DFT results

Task: estimate the RPBE ΔSCF on r2SCAN+rVV10 geometries result for a surface Ir atom (bonded to 9 Ir, and to Cl of the adsorbate; level with the adsorbate-free surface's top heavy atom; one of 3 alike) beside the adsorbed product of the step MoO2Cl2 → MoO2Cl* + Cl* on bare Ir(111) (coverage 0.98 per nm²) (remark: its lab check passed, but had no case like this; the product may have lower forms).
Answer: binding energy of the Ir 4f7/2 photoemission line (zero at the Fermi level, calibrated using one measured line) 60.45 eV and Ir 4f7/2 relative binding energy (substrate line set to zero) -0.35 eV